DFT results

With HSE06, we obtain for ScSn2Ge (Cmcm) (remark: doubtful: it includes the strain energy of another functional's geometry) an energy of mixing from ScGe3 and ScSn3 in the P63/mmc structure of -36.71 meV/atom.